monoclinic HfO2 (space group P21/c), oxygen-site sulfur (S_O), on the 4e site with 3 Hf + 1 O neighbours at a mean 2.19 Å
functional: DD-RSH-CAM
remark: a further charge may be stable
highest stable charge q: 6 e
lowest thermodynamically stable charge state: -2 e

wurtzite InN (space group P63mc), interstitial B
functional: HSE06
remark: a lower state may be missing; this method missed its lab check
highest stable charge q: 3 e
lowest thermodynamically stable charge state: 0.00 e